With HSE06 (relaxed in HSE06), we obtain for interstitial fluorine in amorphous indium gallium oxide (In:Ga = 1:1) (fluoride site at q = -1, F–In bond lengths 2.26 and 2.30 Å, Fermi level at the CBM, referenced to ½F2) (remark: a learned potential made the glass; not checked against measurements; one site in one model) an E_form, charge state -1 of -2.92 eV.
Calculations on nitrogen substituting for oxygen in amorphous indium gallium zinc oxide (In:Ga:Zn = 1:3:2) (EF = EC, relative to ½N2 and ½O2, O site bonded in the pristine host to Ga at 1.86, 1.87 and 2.19 Å and In at 2.30 Å) with DFT-r2SCAN (remark: a learned potential made the glass; not checked against measurements, and a related check on crystals missed; one site in one model; includes a lasting rearrangement of the glass) yield an E_form, charge state +1 of 5.42 eV.
Calculations on CH2C adsorbed on Si-terminated PtSi(011) (axes b < a < c) with r2SCAN+rVV10//rev-vdW-DF2 (remark: the same calculation in rev-vdW-DF2 missed its lab check; the surface itself rearranges) yield an energy of formation from CH4(g) and H2(g) of 3.24 eV.
With rev-vdW-DF2, we obtain for Al/Ni-terminated NiAl(110) with adsorbed CHOH (remark: this method missed its lab check) an energy of formation from CH4(g), H2O(g) and H2(g) of 1.91 eV.
Calculations on CCHCHC(C)C(ads) on Ru(10-15) with rev-vdW-DF2 (remark: this method missed its lab check) yield an energy of formation from CH4(g) and H2(g) of 6.21 eV.
Calculations on MeCp adsorbed on Ir(111) precovered with 5.6 CO per nm² (1.61 nm² cell) with r2SCAN+rVV10//rev-vdW-DF2 (remark: the same calculation in rev-vdW-DF2 missed its lab check on clean surfaces) yield an energy of formation from CH4(g) and H2(g) of 4.85 eV.
Calculations on Ti(CH3CH(CH3)OH)(CH3CH(CH3)O)3(NH2) adsorbed on N/Ti-terminated TiN(100) with rev-vdW-DF2 (remark: this method missed its lab check) yield a formation energy referenced to solid Ti and gas-phase CH4, H2O, NH3 and H2 of 0.43 eV.
Calculations on SiCl2I on Si-terminated CoSi2(111) with RPBE//rev-vdW-DF2 (remark: the same calculation in rev-vdW-DF2 missed its lab check) yield a formation energy relative to HCl(g), SiH4(g), HI(g) and H2(g) of -2.21 eV.
Calculations on the O2 interstitial in amorphous In-Ga oxide with a cation ratio of In:Ga = 3:1 (next to a cavity, relaxed structure at charge 0: triplet-state O2, first O not metal-bound, second O bound to In at 2.49 Å, EF = EC, O2 gas reference) with HISS (remark: a learned potential made the glass; not checked against measurements, and a related check on crystals missed; without dispersion; one site in one model) yield an E_form, charge state 0 of 1.12 eV, an E_form, charge state -1 of 0.34 eV and an E_form, charge state -2 of 0.00 eV.
Calculations on F on O's site in amorphous In-Ga-Zn oxide (In:Ga:Zn = 2:3:1) (at an O site originally bonded to Ga at 1.84 Å, Ga at 1.87 Å, In at 2.07 Å, Fermi level at the conduction band minimum, against ½F2 and ½O2) with DFT-HSE06 (remark: a learned potential made the glass; not checked against measurements; one site in one model; includes a lasting rearrangement of the glass) yield an E_form, charge state -1 of 0.91 eV.
Calculations on Al/Co-terminated CoAl(110) with adsorbed CH3N(C)CH3 with RPBE//rev-vdW-DF2 (remark: the same calculation in rev-vdW-DF2 missed its lab check) yield an energy of formation from CH4(g), NH3(g) and H2(g) of 3.21 eV.
With optB88-vdW//rev-vdW-DF2, we obtain for CH3CO(ads) on Rh(111) (remark: the same calculation in rev-vdW-DF2 missed its lab check) an energy of formation from CH4(g), H2O(g) and H2(g) of 1.35 eV.
Calculations on SiH3 adsorbed on Ni/Si-terminated NiSi(111) precovered with 0.6 iPr-dad per nm² (1.54 nm² cell, iPr-dad: 1,4-diisopropyl-1,4-diazabutadiene) with optB88-vdW//rev-vdW-DF2 (remark: the same calculation in rev-vdW-DF2 missed its lab check on clean surfaces) yield an energy of formation from SiH4(g) and H2(g) of -0.94 eV.
Calculations on SiBr2Cl adsorbed on Si-terminated tetragonal MoSi2(112) with r2SCAN+rVV10//rev-vdW-DF2 (remark: the same calculation in rev-vdW-DF2 missed its lab check) yield a formation energy relative to HCl(g), SiH4(g), HBr(g) and H2(g) of -3.72 eV.
With DD-PBE0, we obtain for one hydrogen atom at an oxygen vacancy site in amorphous InGaZnO4 with a low density of 4.75 g/cm³ (site average, EF at the conduction-band edge, referenced to ½O2 and ½H2) (remark: a learned potential made the glass; not checked against measurements) an E_form, charge state +1 of 3.98 eV.
Calculations on interstitial oxygen in amorphous indium gallium oxide (In:Ga = 2:1) (mean over 3 sites with 2 In + 1 Ga around the defect's anion, Fermi level at the conduction band minimum, against ½O2) with DFT-HSE06 (remark: a learned potential made the glass; not checked against measurements, and a related check on crystals missed) yield an E_form, charge state -2 of -0.73 eV.
With RPBE//rev-vdW-DF2, we obtain for Al/Rh-terminated RhAl(110) with adsorbed AlHCl (remark: the same calculation in rev-vdW-DF2 missed its lab check; a bond is so stretched that an adsorbate may be little more than its pieces) a ΔE_form with Al(s) and HCl(g) as reference states of -2.58 eV.
With r2SCAN+rVV10//rev-vdW-DF2, we obtain for SiOCH(CH2N(CH3)2)(CH3) on a (111)-oriented Cu surface (remark: the same calculation in rev-vdW-DF2 missed its lab check) an E_form relative to CH4, NH3, H2O, SiH4 and H2 gases of 3.48 eV.
Calculations on interstitial H near the interface of amorphous Al2O3 on amorphous SiO2 (1.5 Å into the amorphous SiO2 from interface 2, bonded to 1 O at charge +1, bonded to 1 Al at charge -1, Fermi level at the VBM of amorphous Al2O3, against H2 molecules) with DFT-HSE06 (remark: one site in one model; the H stays a proton, with its electrons on the stack's own atoms; not checked against measurements) yield an E_form(q = 0) of 1.96 eV.
Calculations on OC(O)CHC(O)O(ads) on Pt(111) with optB88-vdW//rev-vdW-DF2 (remark: the same calculation in rev-vdW-DF2 missed its lab check) yield an energy of formation from H2O(g), CH4(g) and H2(g) of 5.89 eV.
With optB88-vdW//rev-vdW-DF2, we obtain for SiH2Cl on the Si-terminated (111) facet of TiSi2 (C54 structure) after preadsorption of 3.7 N(CH3)2 per nm² (surface cell area 1.36 nm²) (remark: the same calculation in rev-vdW-DF2 missed its lab check on clean surfaces; the layer rearranges into a higher form than its reference, and a lower one may exist) an energy of formation from SiH4(g), HCl(g) and H2(g) of -1.00 eV and a change in E_ads with respect to the pristine surface (positive = less strongly bound) of 0.35 eV.
Calculations on acac adsorbed on Mo(321) (acac: acetylacetonate) with rev-vdW-DF2 (remark: this method missed its lab check) yield an energy of formation from CH4(g), H2O(g) and H2(g) of 1.90 eV.
With RPBE//rev-vdW-DF2, we obtain for Mo(NH2)Br3 adsorbed on the Mo/N-terminated (001) surface of β-Mo2N (remark: the same calculation in rev-vdW-DF2 missed its lab check) a formation energy referenced to solid Mo and gas-phase HBr, NH3 and H2 of -4.22 eV.
With DFT-r2SCAN, we obtain for an interstitial O2 molecule in a-InGaZnO of composition In:Ga:Zn = 3:1:1 (mean of sites neighboring voids, εF at the CBM, chemical potential set by O2 gas) (remark: a learned potential made the glass; not checked against measurements, and a related check on crystals missed; without dispersion) an E_form, charge state 0 of 0.53 eV, an E_form, charge state -1 of 0.38 eV and an E_form, charge state -2 of 0.42 eV.